Nb6WPt (I4/mmm)
functional: r²SCAN
plasma frequency: 4.88 eV
rms Fermi velocity: 4.68 ×10⁵ m/s
resistivity times mean free path: 11.3 ×10⁻¹⁶ Ω m²
lowest plasma frequency: 4.25 eV
highest plasma frequency: 5.17 eV
resistivity times mean free path along best axis: 10.1 ×10⁻¹⁶ Ω m²

Sc4MnRu5 (P4/mmm)
functional: r²SCAN
plasma frequency: 5.33 eV
rms Fermi velocity: 5.40 ×10⁵ m/s
resistivity times mean free path: 10.5 ×10⁻¹⁶ Ω m²
lowest plasma frequency: 3.58 eV
highest plasma frequency: 6.01 eV
resistivity times mean free path along best axis: 8.48 ×10⁻¹⁶ Ω m²

Ti2Pt2In (P4/mbm)
functional: r²SCAN
plasma frequency: 4.06 eV
rms Fermi velocity: 4.04 ×10⁵ m/s
resistivity times mean free path: 14.0 ×10⁻¹⁶ Ω m²
lowest plasma frequency: 2.76 eV
highest plasma frequency: 5.84 eV
resistivity times mean free path along best axis: 8.24 ×10⁻¹⁶ Ω m²

La2PtAu (P21/m)
functional: r²SCAN
plasma frequency: 4.51 eV
rms Fermi velocity: 5.22 ×10⁵ m/s
resistivity times mean free path: 13.3 ×10⁻¹⁶ Ω m²
lowest plasma frequency: 4.16 eV
highest plasma frequency: 4.86 eV
resistivity times mean free path along best axis: 11.7 ×10⁻¹⁶ Ω m²

Sc4Hf2Al3N3 (C2/c)
functional: r²SCAN
plasma frequency: 3.37 eV
rms Fermi velocity: 4.38 ×10⁵ m/s
resistivity times mean free path: 20.3 ×10⁻¹⁶ Ω m²
lowest plasma frequency: 1.68 eV
highest plasma frequency: 3.99 eV
resistivity times mean free path along best axis: 15.0 ×10⁻¹⁶ Ω m²

Rb3Cu8Se6 (C2/m)
functional: r²SCAN
plasma frequency: 1.48 eV
rms Fermi velocity: 2.34 ×10⁵ m/s
resistivity times mean free path: 55.1 ×10⁻¹⁶ Ω m²
lowest plasma frequency: 0.45 eV
highest plasma frequency: 2.14 eV
resistivity times mean free path along best axis: 28.9 ×10⁻¹⁶ Ω m²

Sr3LaMg8 (R3m)
functional: r²SCAN
plasma frequency: 3.02 eV
rms Fermi velocity: 3.75 ×10⁵ m/s
resistivity times mean free path: 21.7 ×10⁻¹⁶ Ω m²
lowest plasma frequency: 2.89 eV
highest plasma frequency: 3.09 eV
resistivity times mean free path along best axis: 20.5 ×10⁻¹⁶ Ω m²

Ti2Sn (Pnma)
functional: r²SCAN
plasma frequency: 1.24 eV
rms Fermi velocity: 1.49 ×10⁵ m/s
resistivity times mean free path: 52.9 ×10⁻¹⁶ Ω m²
lowest plasma frequency: 1.10 eV
highest plasma frequency: 1.39 eV
resistivity times mean free path along best axis: 44.3 ×10⁻¹⁶ Ω m²

Ba6Pd2TlBr3 (C2/m)
functional: r2SCAN+rVV10
plasma frequency: 1.39 eV
rms Fermi velocity: 2.43 ×10⁵ m/s
resistivity times mean free path: 71.0 ×10⁻¹⁶ Ω m²
lowest plasma frequency: 0.72 eV
highest plasma frequency: 1.86 eV
resistivity times mean free path along best axis: 43.1 ×10⁻¹⁶ Ω m²

La2IBr2 (C2/m)
functional: r2SCAN+rVV10
plasma frequency: 2.16 eV
rms Fermi velocity: 3.83 ×10⁵ m/s
resistivity times mean free path: 43.4 ×10⁻¹⁶ Ω m²
lowest plasma frequency: 0.97 eV
highest plasma frequency: 3.10 eV
resistivity times mean free path along best axis: 24.0 ×10⁻¹⁶ Ω m²

Cu2O(AsO4) (Pnnm)
functional: r²SCAN
plasma frequency: 0.98 eV
rms Fermi velocity: 1.17 ×10⁵ m/s
resistivity times mean free path: 63.6 ×10⁻¹⁶ Ω m²
lowest plasma frequency: 0.74 eV
highest plasma frequency: 1.23 eV
resistivity times mean free path along best axis: 40.4 ×10⁻¹⁶ Ω m²

Sc2TiGaC (P4/mmm)
functional: r²SCAN
plasma frequency: 2.95 eV
rms Fermi velocity: 3.50 ×10⁵ m/s
resistivity times mean free path: 19.9 ×10⁻¹⁶ Ω m²
lowest plasma frequency: 2.82 eV
highest plasma frequency: 3.20 eV
resistivity times mean free path along best axis: 17.3 ×10⁻¹⁶ Ω m²

Y2ScRu (Imm2)
functional: r²SCAN
plasma frequency: 3.26 eV
rms Fermi velocity: 3.40 ×10⁵ m/s
resistivity times mean free path: 16.6 ×10⁻¹⁶ Ω m²
lowest plasma frequency: 2.59 eV
highest plasma frequency: 3.64 eV
resistivity times mean free path along best axis: 12.6 ×10⁻¹⁶ Ω m²

rhombohedral chromium sesquiselenide
functional: r²SCAN
plasma frequency: 0.57 eV
rms Fermi velocity: 2.91 ×10⁵ m/s
resistivity times mean free path: 480 ×10⁻¹⁶ Ω m²
lowest plasma frequency: 0.38 eV
highest plasma frequency: 0.83 eV
resistivity times mean free path along best axis: 243 ×10⁻¹⁶ Ω m²

Mg6Cd2Ga (P-62m)
functional: r²SCAN
plasma frequency: 5.44 eV
rms Fermi velocity: 8.14 ×10⁵ m/s
resistivity times mean free path: 14.5 ×10⁻¹⁶ Ω m²
lowest plasma frequency: 5.01 eV
highest plasma frequency: 6.21 eV
resistivity times mean free path along best axis: 12.4 ×10⁻¹⁶ Ω m²

La2AuGa (P4/mmm)
functional: r²SCAN
plasma frequency: 4.23 eV
rms Fermi velocity: 4.99 ×10⁵ m/s
resistivity times mean free path: 15.0 ×10⁻¹⁶ Ω m²
lowest plasma frequency: 4.14 eV
highest plasma frequency: 4.27 eV
resistivity times mean free path along best axis: 14.7 ×10⁻¹⁶ Ω m²

Rh6IrGa (P4/mmm)
functional: r²SCAN
plasma frequency: 5.22 eV
rms Fermi velocity: 4.22 ×10⁵ m/s
resistivity times mean free path: 8.42 ×10⁻¹⁶ Ω m²
lowest plasma frequency: 3.80 eV
highest plasma frequency: 5.80 eV
resistivity times mean free path along best axis: 7.03 ×10⁻¹⁶ Ω m²

Ag5AuZn6 (Cmmm)
functional: r²SCAN
plasma frequency: 8.55 eV
rms Fermi velocity: 13.6 ×10⁵ m/s
resistivity times mean free path: 9.44 ×10⁻¹⁶ Ω m²
lowest plasma frequency: 8.30 eV
highest plasma frequency: 8.76 eV
resistivity times mean free path along best axis: 9.07 ×10⁻¹⁶ Ω m²

Cs3Ce3SnSe8 (R-3m)
functional: r2SCAN+rVV10
plasma frequency: 1.19 eV
rms Fermi velocity: 1.22 ×10⁵ m/s
resistivity times mean free path: 124 ×10⁻¹⁶ Ω m²
lowest plasma frequency: 0.21 eV
highest plasma frequency: 1.44 eV
resistivity times mean free path along best axis: 83.7 ×10⁻¹⁶ Ω m²

Zr4Cu3 (I4/mmm)
functional: r²SCAN
plasma frequency: 3.91 eV
rms Fermi velocity: 3.99 ×10⁵ m/s
resistivity times mean free path: 13.9 ×10⁻¹⁶ Ω m²
lowest plasma frequency: 3.23 eV
highest plasma frequency: 4.21 eV
resistivity times mean free path along best axis: 11.7 ×10⁻¹⁶ Ω m²

Ca3Ir2Sn4 (C2/m)
functional: r²SCAN
plasma frequency: 3.03 eV
rms Fermi velocity: 4.70 ×10⁵ m/s
resistivity times mean free path: 26.5 ×10⁻¹⁶ Ω m²
lowest plasma frequency: 2.25 eV
highest plasma frequency: 3.78 eV
resistivity times mean free path along best axis: 17.8 ×10⁻¹⁶ Ω m²

LaPd2Bi (P63/mmc)
functional: r²SCAN
plasma frequency: 3.91 eV
rms Fermi velocity: 5.71 ×10⁵ m/s
resistivity times mean free path: 19.4 ×10⁻¹⁶ Ω m²
lowest plasma frequency: 3.29 eV
highest plasma frequency: 4.19 eV
resistivity times mean free path along best axis: 17.3 ×10⁻¹⁶ Ω m²

RuZn5 (Immm)
functional: r²SCAN
plasma frequency: 4.29 eV
rms Fermi velocity: 5.59 ×10⁵ m/s
resistivity times mean free path: 15.9 ×10⁻¹⁶ Ω m²
lowest plasma frequency: 2.78 eV
highest plasma frequency: 5.34 eV
resistivity times mean free path along best axis: 10.4 ×10⁻¹⁶ Ω m²

Ba4LaZr3O12 (Im-3m)
functional: r²SCAN
plasma frequency: 2.03 eV
rms Fermi velocity: 3.66 ×10⁵ m/s
resistivity times mean free path: 47.2 ×10⁻¹⁶ Ω m²
spin polarisation of current: -100 %

La2Ni4Al5 (Fmmm)
functional: r²SCAN
plasma frequency: 3.35 eV
rms Fermi velocity: 4.04 ×10⁵ m/s
resistivity times mean free path: 18.7 ×10⁻¹⁶ Ω m²
lowest plasma frequency: 2.91 eV
highest plasma frequency: 3.69 eV
resistivity times mean free path along best axis: 16.5 ×10⁻¹⁶ Ω m²

Y3Ag2Au (P4/mmm)
functional: r²SCAN
plasma frequency: 4.97 eV
rms Fermi velocity: 6.43 ×10⁵ m/s
resistivity times mean free path: 13.1 ×10⁻¹⁶ Ω m²
lowest plasma frequency: 4.75 eV
highest plasma frequency: 5.08 eV
resistivity times mean free path along best axis: 12.4 ×10⁻¹⁶ Ω m²

La2Mg4FeCu (Amm2)
functional: r²SCAN
plasma frequency: 2.71 eV
rms Fermi velocity: 3.42 ×10⁵ m/s
resistivity times mean free path: 25.2 ×10⁻¹⁶ Ω m²
lowest plasma frequency: 2.11 eV
highest plasma frequency: 3.36 eV
resistivity times mean free path along best axis: 18.3 ×10⁻¹⁶ Ω m²

Pd6Cu5S (Immm)
functional: r²SCAN
plasma frequency: 3.06 eV
rms Fermi velocity: 3.74 ×10⁵ m/s
resistivity times mean free path: 20.5 ×10⁻¹⁶ Ω m²
lowest plasma frequency: 2.84 eV
highest plasma frequency: 3.27 eV
resistivity times mean free path along best axis: 18.4 ×10⁻¹⁶ Ω m²

La2Ni4Sb3P (P-4m2)
functional: r²SCAN
plasma frequency: 3.52 eV
rms Fermi velocity: 5.01 ×10⁵ m/s
resistivity times mean free path: 20.9 ×10⁻¹⁶ Ω m²
lowest plasma frequency: 2.48 eV
highest plasma frequency: 3.94 eV
resistivity times mean free path along best axis: 16.5 ×10⁻¹⁶ Ω m²

SrLa5In4 (P4/mmm)
functional: r²SCAN
plasma frequency: 1.95 eV
rms Fermi velocity: 3.41 ×10⁵ m/s
resistivity times mean free path: 54.2 ×10⁻¹⁶ Ω m²
lowest plasma frequency: 0.93 eV
highest plasma frequency: 2.30 eV
resistivity times mean free path along best axis: 40.3 ×10⁻¹⁶ Ω m²

ScFeIn5 (P4/mmm)
functional: r²SCAN
plasma frequency: 2.80 eV
rms Fermi velocity: 4.62 ×10⁵ m/s
resistivity times mean free path: 31.6 ×10⁻¹⁶ Ω m²
lowest plasma frequency: 2.54 eV
highest plasma frequency: 3.26 eV
resistivity times mean free path along best axis: 23.2 ×10⁻¹⁶ Ω m²

Ag4ZnPd3O8 (C2/m)
functional: r²SCAN
plasma frequency: 1.94 eV
rms Fermi velocity: 2.65 ×10⁵ m/s
resistivity times mean free path: 36.7 ×10⁻¹⁶ Ω m²
lowest plasma frequency: 1.62 eV
highest plasma frequency: 2.19 eV
resistivity times mean free path along best axis: 29.2 ×10⁻¹⁶ Ω m²